We ran LAK on r²SCAN geometries on an In atom (bonded to 6 O at 2.16 to 2.25 Å) in In-Ga-O in the amorphous phase (In:Ga at. ratio 1:5) (pristine structure from quench run 4) (remark: such values missed their lab check, which had only other elements; a learned potential made the glass) and found that its C_Q(¹¹⁵In) is -117 MHz. When an In atom (neighbours O at 2.13, 2.13, 2.20, 2.30 and 2.40 Å; H at 1.86 Å; nearest metal Ga at 2.93 Å; 1.86 Å from the defect) at an O vacancy with one H 2.8 Å away (charge -1; as H on metal; the missing O was bonded to 3 In; the metals nearest to the vacant site are In at 1.6 Å, In at 1.8 Å, In at 2.3 Å, In at 3.2 Å and Ga at 3.6 Å) in amorphous In-Ga-Zn oxide (In:Ga:Zn = 3:1:1) is calculated with LAK on r²SCAN geometries (remark: such values missed their lab check, which had only other elements; a learned potential made the glass; it may ionize in a larger cell; metals trap two of the electrons, and in HSE06 such forms are almost never as stable as charge +1), the C_Q(¹¹⁵In) is 235 MHz and the η (EFG) is 0.86. When an In atom (bonded to 5 O; to 6 O without the defect; 2.50 Å from the defect) at an O vacancy (charge +2; the missing O was bonded to 1 In and 3 Zn; nearest metals Zn at 2.1 Å, Zn at 2.1 Å, In at 2.5 Å, Zn at 2.8 Å and In at 3.3 Å) in amorphous In-Zn oxide (In:Zn = 1:3) is calculated with HSE06 on r²SCAN geometries (remark: such values missed their lab check, which had only other elements; a learned potential made the glass; the sign means little, as η is near 1), the C_Q(¹¹⁵In) is -274 MHz. When an In atom (with a share of the trapped electrons; neighbours O at 2.09, 2.13, 2.20 and 2.20 Å; nearest metal In at 2.88 Å; 2.76 Å from the defect) at interstitial H (charge -1; as a hydroxyl; nearest metals In at 2.7 Å, In at 2.8 Å, In at 2.8 Å, In at 3.0 Å and In at 3.0 Å) in amorphous In-Ga-Zn-O (In:Ga:Zn = 10:1:1) is calculated with LAK on r²SCAN geometries (remark: such values missed their lab check, which had only other elements; a learned potential made the glass; metals trap two of the electrons, and in HSE06 such forms are almost never as stable as charge +1; includes a lasting rearrangement of the glass), the C_Q(¹¹⁵In) is 224 MHz and the η (EFG) is 0.66. We ran r²SCAN with semicore states on an In atom (bonded to 5 O at 2.12 to 2.23 Å) in In-Zn-O in the amorphous phase (In:Zn at. ratio 2:1) (pristine structure from quench run 6) (remark: such values missed their lab check, which had only other elements; a learned potential made the glass) and found that its C_Q(¹¹⁵In) is 146 MHz. When an In atom (bonded to 6 O; 2.84 Å from the defect) at an O vacancy (charge +2; the missing O was bonded to 1 In and 3 Ga; nearest metals Ga at 1.8 Å, Ga at 2.3 Å, In at 2.8 Å, Ga at 3.2 Å and Ga at 3.5 Å) in In-Ga-O in the amorphous phase (In:Ga at. ratio 1:2) is calculated with r²SCAN (remark: such values missed their lab check, which had only other elements; a learned potential made the glass), the C_Q(¹¹⁵In) is 317 MHz and the η (EFG) is 0.81. We ran LAK on r²SCAN geometries on an In atom (bonded to 6 O; 2.29 Å from the defect) at an O vacancy (charge +2; the missing O was bonded to 1 In and 2 Ga; nearest metals Ga at 1.7 Å, Ga at 2.2 Å, In at 2.3 Å, Zn at 3.1 Å and In at 3.3 Å) in amorphous In-Ga-Zn-O (In:Ga:Zn = 2:1:1) (remark: such values missed their lab check, which had only other elements; a learned potential made the glass; includes a lasting rearrangement of the glass) and found that its C_Q(¹¹⁵In) is 211 MHz. We ran LAK on r²SCAN geometries on an In atom (bonded to 5 O; to 6 O without the defect; 3.42 Å from the defect) at an O vacancy (charge +2; the missing O was bonded to 3 In; nearest metals In at 2.2 Å, In at 2.3 Å, In at 2.4 Å, In at 3.1 Å and In at 3.2 Å) in amorphous-phase In2O3 (remark: such values missed their lab check, which had only other elements; a learned potential made the glass) and found that its C_Q(¹¹⁵In) is 276 MHz. When an In atom (bonded to 5 O at 2.07 to 2.24 Å) in amorphous In-Ga-Zn-O (In:Ga:Zn = 5:1:6) (pristine structure from quench run 6) is calculated with LAK on r²SCAN geometries (remark: such values missed their lab check, which had only other elements; a learned potential made the glass), the C_Q(¹¹⁵In) is -150 MHz. When an In atom (bonded to 6 O at 2.08 to 2.33 Å) in In-Zn-O in the amorphous phase (In:Zn at. ratio 1:2) (pristine structure from quench run 7) is calculated with LAK on r²SCAN geometries (remark: such values missed their lab check, which had only other elements; a learned potential made the glass), the C_Q(¹¹⁵In) is 272 MHz. When an In atom (bonded to 6 O at 2.13 to 2.32 Å) in In-Zn-O in the amorphous phase (In:Zn at. ratio 1:1) (pristine structure from quench run 6) is calculated with LAK on r²SCAN geometries (remark: such values missed their lab check, which had only other elements; a learned potential made the glass), the C_Q(¹¹⁵In) is 211 MHz. We ran r²SCAN on an In atom (bonded to 4 O; 3.92 Å from the defect) at interstitial H (charge -1; as H on metal; nearest metals In at 1.8 Å, In at 2.1 Å, In at 2.3 Å, In at 2.8 Å and In at 3.5 Å) in In-Ga-O in the amorphous phase (In:Ga at. ratio 3:1) (remark: such values missed their lab check, which had only other elements; a learned potential made the glass; usually not the lowest form at this charge) and found that its C_Q(¹¹⁵In) is -284 MHz and its η (EFG) is 0.41. When an In atom (bonded to 5 O; 3.96 Å from the defect) at interstitial H (charge -1; as a hydroxyl; nearest metals In at 2.3 Å, Ga at 2.5 Å, Ga at 2.6 Å, Ga at 2.7 Å and Zn at 3.0 Å) in amorphous In-Ga-Zn-O (In:Ga:Zn = 2:3:1) is calculated with LAK on r²SCAN geometries (remark: such values missed their lab check, which had only other elements; a learned potential made the glass; metals trap two of the electrons, and in HSE06 such forms are almost never as stable as charge +1; includes a lasting rearrangement of the glass), the C_Q(¹¹⁵In) is -242 MHz. When an In atom (bonded to 6 O at 2.15 to 2.24 Å) in amorphous In-Ga-Zn oxide (In:Ga:Zn = 4:1:1) (defect-free, quenched sample 6) is calculated with LAK on r²SCAN geometries (remark: such values missed their lab check, which had only other elements; a learned potential made the glass), the C_Q(¹¹⁵In) is 71 MHz. We ran r²SCAN with semicore states on an In atom (bonded to 5 O at 2.05 to 2.44 Å) in amorphous In-Ga-Zn-O (In:Ga:Zn = 1:4:1) (pristine structure from quench run 7) (remark: such values missed their lab check, which had only other elements; a learned potential made the glass) and found that its C_Q(¹¹⁵In) is -310 MHz. We ran LAK on r²SCAN geometries on an In atom (with a share of the trapped electrons; neighbours O at 2.13, 2.18, 2.31, 2.39 and 2.46 Å; nearest metal Zn at 2.77 Å; 3.63 Å from the defect) at interstitial H (charge -1; as a hydroxyl; nearest metals Zn at 2.4 Å, Zn at 2.4 Å, Zn at 2.5 Å, Zn at 2.8 Å and In at 2.9 Å) in amorphous In-Ga-Zn-O (In:Ga:Zn = 1:1:2) (remark: such values missed their lab check, which had only other elements; a learned potential made the glass; it may ionize in a larger cell; metals trap two of the electrons, and in HSE06 such forms are almost never as stable as charge +1; includes a lasting rearrangement of the glass) and found that its C_Q(¹¹⁵In) is -278 MHz and its η (EFG) is 0.47. When an In atom (bonded to 7 O; to 6 O without the defect; 3.60 Å from the defect) at interstitial H (charge -1; as a hydroxyl; nearest metals In at 2.4 Å, Ga at 2.6 Å, In at 2.8 Å, Ga at 3.1 Å and Ga at 3.3 Å) in In-Ga-O in the amorphous phase (In:Ga at. ratio 1:1) is calculated with HSE06 on r²SCAN geometries (remark: such values missed their lab check, which had only other elements; a learned potential made the glass; metals trap two of the electrons, and in HSE06 such forms are almost never as stable as charge +1), the C_Q(¹¹⁵In) is 207 MHz. When an In atom (bonded to 6 O; 3.99 Å from the defect) at an O vacancy (charge +2; the missing O was bonded to 3 In and 1 Zn; nearest metals Zn at 2.1 Å, In at 2.4 Å, In at 2.5 Å, In at 2.6 Å and In at 3.1 Å) in In-Zn-O in the amorphous phase (In:Zn at. ratio 5:1) is calculated with r²SCAN (remark: such values missed their lab check, which had only other elements; a learned potential made the glass), the C_Q(¹¹⁵In) is 233 MHz and the η (EFG) is 0.79. When an In atom (bonded to 5 O; to 6 O without the defect; 3.45 Å from the defect) at an O vacancy with one H 6.8 Å away (charge +1; as H on metal; the missing O was bonded to 2 In, 1 Ga and 1 Zn; the metals nearest to the vacant site are Zn at 1.9 Å, In at 1.9 Å, Ga at 2.3 Å, In at 2.5 Å and In at 3.4 Å) in amorphous In-Ga-Zn oxide (In:Ga:Zn = 3:2:1) is calculated with LAK on r²SCAN geometries (remark: such values missed their lab check, which had only other elements; a learned potential made the glass; includes a lasting rearrangement of the glass), the C_Q(¹¹⁵In) is 132 MHz. We ran LAK on r²SCAN geometries on an In atom (bonded to 6 O at 2.05 to 2.32 Å) in In-Ga-O in the amorphous phase (In:Ga at. ratio 2:1) (pristine structure from quench run 5) (remark: such values missed their lab check, which had only other elements; a learned potential made the glass) and found that its C_Q(¹¹⁵In) is -257 MHz. When an In atom (with a share of the trapped electrons; neighbours O at 2.10, 2.15, 2.22 and 2.37 Å; nearest metal Zn at 2.77 Å; 1.71 Å from the defect) at an O vacancy (charge 0; the missing O was bonded to 2 In, 1 Ga and 1 Zn; nearest metals In at 1.7 Å, Zn at 1.9 Å, Ga at 2.1 Å, In at 2.7 Å and Zn at 3.7 Å) in amorphous In-Ga-Zn-O (In:Ga:Zn = 2:1:3) is calculated with LAK on r²SCAN geometries (remark: such values missed their lab check, which had only other elements; a learned potential made the glass), the C_Q(¹¹⁵In) is -201 MHz and the η (EFG) is 0.71. When an In atom (bonded to 5 O; 3.81 Å from the defect) at an O vacancy with one H 2.6 Å away (charge -1; as H on metal; the missing O was bonded to 1 In, 1 Ga and 1 Zn; the metals nearest to the vacant site are In at 1.5 Å, Ga at 1.6 Å, Ga at 2.6 Å, Ga at 3.5 Å and Ga at 3.6 Å) in amorphous-phase InGaZnO4 is calculated with LAK on r²SCAN geometries (remark: such values missed their lab check, which had only other elements; a learned potential made the glass; the structure isn't a minimum in HSE06; metals trap two of the electrons, and in HSE06 such forms are almost never as stable as charge +1), the C_Q(¹¹⁵In) is 268 MHz. We ran r²SCAN on an In atom (bonded to 6 O; 3.86 Å from the defect) at an O vacancy with one H 2.4 Å away (charge -1; as H on metal; the missing O was bonded to 2 In, 1 Ga and 1 Zn; the metals nearest to the vacant site are In at 1.5 Å, In at 1.8 Å, Zn at 2.6 Å, Ga at 2.9 Å and Zn at 3.7 Å) in amorphous In-Ga-Zn-O (In:Ga:Zn = 5:1:3) (remark: such values missed their lab check, which had only other elements; a learned potential made the glass; it may ionize in a larger cell; metals trap two of the electrons, and in HSE06 such forms are almost never as stable as charge +1) and found that its C_Q(¹¹⁵In) is -322 MHz and its η (EFG) is 0.67. When an In atom (bonded to 5 O; to 6 O without the defect; 2.48 Å from the defect) at an O vacancy (charge 0; the missing O was bonded to 3 In and 1 Zn; nearest metals In at 2.0 Å, Zn at 2.4 Å, In at 2.5 Å, In at 2.5 Å and In at 3.0 Å) in amorphous In-Ga-Zn oxide (In:Ga:Zn = 1:3:6) is calculated with r²SCAN (remark: such values missed their lab check, which had only other elements; a learned potential made the glass; it may ionize in a larger cell; the sign means little, as η is near 1), the C_Q(¹¹⁵In) is -167 MHz and the η (EFG) is 0.96.